Calculated properties

V2FeCo (P4/mmm) by rMS-RPBEl → N(E) within ~0.2 eV of EF 1.032 states/eV per atom, average vF 2.335 10⁵ m/s, spin polarization near EF 65.19 %, largest atomic spin magnetic moment 1.368 Bohr magnetons
monoclinic ordered BiSe1.75S0.25 (No. 8), under uniaxial strain of -1.6% in the [010] direction by r²SCAN+D3(BJ) → unit-cell edge length a 16.76 Å, lattice constant b 4.076 Å, unit-cell parameter c 12.06 Å, density ρ 7.233 g/cc, average distance from each atom to its closest neighbor 2.587 Å, shortest Se nearest-neighbour distance 2.351 Å
tetragonal CuCrV2 (No. 123) by r2SCAN → elastic constant C13 180.2 GPa, elastic constant C33 281.7 GPa, elastic constant C44 94.18 GPa, ν_VRH 0.345, longitudinal acoustic velocity (polycrystalline average) 6.496 km/s, transverse elastic wave velocity in the polycrystal 3.157 km/s
orthorhombic SrTiO3 (strontium titanate) (No. 38) by PBEsol (remark: doubtful) → harmonic average of the effective mass of holes over crystal directions 1.134 mₑ